Simulation summary

- Sc4GeCSb [Cmcm]: r2SCAN meta-GGA ρλ figure of merit along the worst transport axis 29.3 ×10⁻¹⁶ Ω m²
- CrNi2S4 [Imma]: r2SCAN meta-GGA ρλ figure of merit along the worst transport axis 40.9 ×10⁻¹⁶ Ω m², spin polarization P of the electric current 68 %
- Sn7Mg12Sr2 [P-6]: r2SCAN meta-GGA ρλ figure of merit along the worst transport axis 228 ×10⁻¹⁶ Ω m²
- La5AgSn2 [I4/mmm]: r2SCAN meta-GGA ρλ figure of merit along the worst transport axis 24.0 ×10⁻¹⁶ Ω m²
- Al3GaLa [I4mm]: r2SCAN meta-GGA ρλ figure of merit along the worst transport axis 15.7 ×10⁻¹⁶ Ω m²
- Rh4WMg3 [I4/mmm]: r2SCAN meta-GGA ρλ figure of merit along the worst transport axis 31.2 ×10⁻¹⁶ Ω m²
- IrSrSi [Cmce]: r2SCAN meta-GGA ρλ figure of merit along the worst transport axis 292 ×10⁻¹⁶ Ω m²
- Pt2PdCaSi2 [P-3m1]: r2SCAN meta-GGA ρλ figure of merit along the worst transport axis 33.9 ×10⁻¹⁶ Ω m²
- PdIr5 [Cmmm]: r2SCAN meta-GGA ρλ figure of merit along the worst transport axis 7.09 ×10⁻¹⁶ Ω m²
- Sn2Ti6Si [P-62m]: r2SCAN meta-GGA ρλ figure of merit along the worst transport axis 74.0 ×10⁻¹⁶ Ω m²
- Rh5La7 [C2/m]: r2SCAN meta-GGA ρλ figure of merit along the worst transport axis 28.5 ×10⁻¹⁶ Ω m²
- Ga3V2Ta3 [P6_3/mcm]: r2SCAN meta-GGA ρλ figure of merit along the worst transport axis 52.1 ×10⁻¹⁶ Ω m²
- Ir8PdZnB6 [Pmmm]: r2SCAN meta-GGA ρλ figure of merit along the worst transport axis 56.1 ×10⁻¹⁶ Ω m²
- Al3Sc2 [Fdd2]: r2SCAN meta-GGA ρλ figure of merit along the worst transport axis 23.6 ×10⁻¹⁶ Ω m²
- Pd6CrTe2 [I4mm]: r2SCAN meta-GGA ρλ figure of merit along the worst transport axis 41.0 ×10⁻¹⁶ Ω m²
- Pt2Ca2Ge [Fdd2]: r2SCAN meta-GGA ρλ figure of merit along the worst transport axis 57.6 ×10⁻¹⁶ Ω m²